DFT results

[Au(SO$_4$)(OH)(H$_2$O)$_2$] dissolved in water, square planar, singlet, ligand bound by 1 sulfuryl O; ligand, in any protonation state: sulfate / ωB97M-V/SMD//B3LYP-D4 with no outer waters / WBO for the Au–sulfuryl O bond of the ligand: 0.50 / gold–hydroxo Wiberg bond order (WBO): 0.59 / lowest Au–O(H2O) WBI: 0.29 / largest Wiberg index between gold and any aqua ligand: 0.30
ordered Hf$_{0.5}$Zr$_{0.5}$O$_2$ (space group #7), $\mathrm{Al_{Zr}}$-$\mathrm{Ga_{Hf}}$ complex, polar orthorhombic phase, Hf and Zr in alternate (001) planes, charge -1, spin 1/2, about C1 symmetry, nucleus: Al with 6 O at 1.92 to 2.00 Å, part of the defect, 1.95 Å from the atom with the most spin / HSE06 (remark: this charge is never the stable one) / aluminum-27 nuclear quadrupole coupling eQV_zz/h: 2.85 MHz / EFG asymmetry parameter η: 0.65 / atomic spin population (Voronoi partitioning): -0.007 electrons / PAW-sphere s spin population of the atom: -0.003 electrons / integrated p spin density inside the atomic PAW sphere: -0.004 electrons / integrated d spin density inside the atomic PAW sphere: -0.001 electrons
zirconium disilicide (space group #63), free-standing 1.83 nm thick (001) film, 10 atomic layers / PBEsol on rescaled r2SCAN geometries / density of states at the Fermi level: 0.290 states/(eV atom)
clean Mo(110), band of the B-Cl stretch of Cl bonded to B and Mo (mixed with the symmetric Mo-B stretch of B bonded to two Cl and three Mo; one mode per cell) at the reacting site after the step BCl3 → BCl2* + Cl*, 1.1 nm² cell / PBEsol (remark: not checked against measurements; the product may have lower forms) / surface-normal component of the infrared intensity per cell: 18 km/mol
PtSSe (Se-Pt-S upward) stacked on GaS in the AbbA CbA configuration, sites lettered from the bottom, anions in capitals, strained to a common lattice / optB86b-vdW (remark: not checked against measurements) / Δφ (electrostatic potential in vacuum, above minus below): -847.3 mV / rigid-layer shear mode frequency: 15.6 cm^-1 / rigid-layer compressional mode frequency: 25.4 cm^-1
*HCOOH → *COOH + *H on CO*-precovered Ir(111), 3.9 CO* nm⁻², 1.03 nm² cell / rev-vdW-DF2 / breaking C-H bond distance at the TS: 1.19 angstrom / absolute value of the transition-state imaginary frequency, frozen slab: 249 cm^-1 / net adsorbate charge at the transition state from Bader analysis: -0.11 e / ZPE correction to the forward barrier: -0.08 eV
β-Si3N4(0001) with 6.0 F and 6.0 NH per nm², one impact of a neutral 50 eV Ar atom, incident along the normal, aimed at a point 0.1 Å from the highest Si atom, on a line that passes 0.93 Å from F 1.1 Å above the top and 0.10 Å from Si 0.1 Å below the top, slab at 0 K / r2SCAN molecular dynamics (remark: one trajectory, not a mean) / energy of the most energetic N recoil in the target: 3.93 eV / energy of the most energetic H recoil in the target: 0.72 eV / energy of the most energetic F recoil in the target: 16.36 eV
Ga-Zn-O in the amorphous phase (Ga:Zn at. ratio 1:2), Ga atom (bonded to 4 O; 3.94 Å from the defect) at interstitial H (charge +1; as a hydroxyl; nearest metals Ga at 2.4 Å, Zn at 2.5 Å, Zn at 2.5 Å, Zn at 2.7 Å and Zn at 2.7 Å) / LAK on r2SCAN geometries (remark: such values missed their lab check; a learned potential made the glass; includes a lasting rearrangement of the glass) / NQCC C_Q for Ga-71: 16.6 MHz
vacant S site near the amorphous HfO$_2$/monolayer MoS$_2$ interface, 1.5 Å into the monolayer MoS2 from interface 1, at a site bonded to 3 Mo / HSE06+D3(BJ) (remark: one site in one model; a broken-symmetry spin state) / total spin magnetisation in charge state -1: 1 μ_B / shortest Mo···Mo separation across the vacancy, charge state -1: 3.09 angstrom / maximum Hirshfeld spin moment on a single atom (Mo), charge state -1: 0.64 μ_B
clean Nb(110), Cl atom (bonded to 3 Nb of the surface) of the adsorbed product of the step MoCl5 → MoCl4* + Cl*, coverage 0.81 per nm² / RPBE ΔSCF on r2SCAN+rVV10 geometries (remark: not checked against measurements; the product may have lower forms) / Cl 2p3/2 BE shift (after adding the work function of the surface without adsorbates, reference: Cl attached to H in HCl vapor): -3.48 eV
In-Zn-O in the amorphous phase (In:Zn at. ratio 1:5), In atom (bonded to 6 O; to 5 O without the defect; 3.19 Å from the defect) at interstitial H (charge -1; as a hydroxyl; nearest metals Zn at 2.4 Å, Zn at 2.4 Å, Zn at 2.6 Å, Zn at 2.8 Å and In at 2.9 Å) / HSE06 on r2SCAN geometries (remark: such values missed their lab check, which had only other elements; a learned potential made the glass; it may ionize in a larger cell; metals trap two of the electrons, and in HSE06 such forms are almost never as stable as charge +1; the sign means little, as η is near 1) / quadrupole coupling constant C_Q of ¹¹⁵In: -311 MHz
N adatom on Si-terminated NbSi$_2$(10$\bar{1}$2) at an Si precoverage of 15.6 nm⁻², 1.53 nm² cell / RPBE//rev-vdW-DF2 (remark: the same calculation in rev-vdW-DF2 missed its lab check on clean surfaces; the surface itself rearranges; the layer rearranges into a lower form than its reference; the layer has a lower arrangement that the search missed; the layer is metastable) / ΔE$_f$ [NH$_3$(g)/H$_2$(g) reference]: 0.23 eV / ΔΔE_ads vs. clean surface (positive = weaker binding): 0.17 eV
Si$_{0.5}$Ge$_{0.5}$(100)-(2×1), with one Cl on each dimer atom, etch step Cl(g) → Cl (on its neighbour Si), with none of the surface's bonds parted (the first reaction of Cl• near the Si-Si back bond of (*GeCl)(*Si)2SiCl), near the site: one Si atom starts bonded to Si at 2.35, Ge at 2.38, Ge at 2.40, Ge at 2.40 Å, 1.22 nm² cell / HSE06-D3(BJ)//r2SCAN+rVV10 (remark: not checked against measurements; one random arrangement of the alloy; without the halogen atom's spin-orbit coupling) / initial-state adsorption energy E$_{ads}$ (negative values indicate binding): -0.24 eV
hydroxylated monoclinic HfO2(-111), with 2.3 terminal OH and 2.3 bridging OH per nm², band of the O-H stretch of hydrogen-bonded OH bonded to two Hf (the highest in wavenumber of 3 such; one mode per cell) at the reacting site after the step O-H* + TaCl5 → O-TaCl4* + HCl, 1.3 nm² cell / r2SCAN+rVV10 (remark: the product may have lower forms) / mean bond length ⟨r⟩ of the stretching bonds: 0.979 angstrom / k$_∥$ (Cartesian, interatomic, along the bond): 39.3 eV/Å² / H···Cl hydrogen-bond length: 2.00 angstrom
the aqueous cleavage of the Si-O bond of SiF3-OSiH3 (a cluster model of SiO2) by H3PO4, 1 further explicit water, etchant at 1 mol/L, associative path / r2SCAN-D4/SMD//B3LYP-D4 (remark: this method missed its lab check) / relative Gibbs energy of intermediate 4 (adduct, 25 °C, separated reactants taken as zero): 43.7 kJ/mol / Gibbs free energy of the fifth transition state (Si–O bond cleavage) relative to the separated reactants at 25 °C: 55.6 kJ/mol / Gibbs free energy of the product complex relative to the separated reactants at 25 °C: 33.2 kJ/mol
clean WC(0001) surface with tungsten termination, etch step CF4(g) → CF3 (on 3 W) + F (on 1 W) (CF4 breaking its C-F bond), 0.88 nm² cell / r2SCAN+rVV10 (remark: not checked against measurements) / intrinsic activation energy (relative to the adsorbed reactant): 1.45 eV / saddle-point energy relative to the separated reactants: 1.22 eV / E$_a$,rev: 2.57 eV / overall activation energy, taken as the largest climb from any state to a later one: 1.45 eV
single Ag adatom at an A step (with a square microfacet) of Al(111) / transition-state theory on r2SCAN+rVV10 (remark: this method missed its lab check on barriers) / per-path rate constant for interlayer hopping down the step at 25 °C: 4.4e+09 s⁻¹ / per-path rate constant for interlayer hopping down the step at 100 °C: 1.4e+10 s⁻¹ / per-path rate constant for interlayer hopping down the step at 250 °C: 5.5e+10 s⁻¹
adjacent substitutional iron (on the molybdenum site) and oxygen (on the sulfur site) in free-standing monolayer 2H-MoS$_2$ / HSE06 (remark: such sites, shapes and spins missed their lab check) / shortest Fe–O interatomic distance at charge +1: 2.21 angstrom / net Bader charge of Fe in the +1 charge state: 1.07 e / shortest O–Mo interatomic distance at charge +1: 1.99 angstrom / net Bader charge of O in the +1 charge state: -1.08 e / shortest Fe–O interatomic distance at charge 0: 2.10 angstrom / net Bader charge of Fe in the 0 charge state: 1.23 e
reaction Rh(CH$_2$CHCH$_2$)(CO)$_2$* + H* → Rh(CO)$_2$* + CH$_3$CHCH$_2$* on the Rh(100) surface / RPBE//rev-vdW-DF2 (remark: the saddle is only one stage's, and another may be higher; DFT didn't follow the whole path) / reaction barrier referenced to the separately adsorbed reactants: 0.69 eV
atomic Al on Al-precovered Ru(0001) (13.2 Al/nm²), 1.59 nm² cell / r2SCAN+rVV10//rev-vdW-DF2 (remark: the same calculation in rev-vdW-DF2 missed its lab check on clean surfaces; the surface itself rearranges; the search may have missed a lower arrangement of the layer; the clean surface's cell may differ in width) / ΔΔE_ads vs. clean surface (positive = weaker binding): -0.18 eV
dissociation of adsorbed Si$_2$H$_6$ into 2 adsorbed SiH$_3$ on Si-terminated HfSi(210) (b < c < a setting) / r2SCAN+rVV10//rev-vdW-DF2 (remark: the same calculation in rev-vdW-DF2 missed its lab check) / transition-state energy relative to the gas-phase reactant: -1.51 eV
amorphous In-Ga-Zn-O (In:Ga:Zn = 2:3:1), O atom (neighbours Ga at 1.99 Å (which has 5 O), Ga at 2.04 Å (5 O), In at 2.13 Å (4 O), In at 2.20 Å (6 O); 2.48 Å from the defect) at interstitial H (charge -1; as H on metal; nearest metals Ga at 1.7 Å, In at 1.9 Å, Ga at 2.8 Å, Ga at 3.0 Å and Ga at 3.0 Å) / HSE06 on r2SCAN geometries (remark: such values missed their lab check; a learned potential made the glass; usually not the lowest form at this charge) / C_Q(¹⁷O): 2.20 MHz / EFG asymmetry parameter η: 0.78
reaction Al(EtCp)Cl2* → Al(EtCp)Cl* + Cl* on Al-terminated Ni2Al3(10-11) / optB88-vdW//rev-vdW-DF2 (remark: the same calculation in rev-vdW-DF2 missed its lab check) / reaction barrier measured from the adsorbed reactant: 0.26 eV / transition-state energy relative to the gas-phase reactant: -2.43 eV
(001)-oriented monoclinic P21/c Hf$_{0.5}$Zr$_{0.5}$O$_2$ between two O-ended RuO$_2$(100) electrodes, short-circuited, 8 cation planes thick, ordered alloy, clamped to the polar phase's lattice, twofold axis a along the polar phase's long axis, rutile RuO2 strained to fit the film, abrupt single-domain model / r2SCAN+rVV10 (remark: not checked against measurements) / minimum principal strain of the electrode matched to the film (tensile positive): -4.0 % / max. principal electrode strain for lattice matching to the film (tensile > 0): -1.3 %